DFT results

## CdHg5S2Se4 in P1
r2SCAN meta-GGA results
formation energy: -0.33 eV/atom

## Al3N2As in P3m1
rev-vdW-DF2 results
formation energy: -0.86 eV/atom